DFT results

According to r2SCAN, the (011) surface of orthorhombic ScGa₂ intermetallic [Imma] has a surface energy of 1.16 J/m2. At the r²SCAN+rVV10 level, the (102) surface of Be2GeSiP4 [I-42m] shows a surface energy of 1.32 J/m2.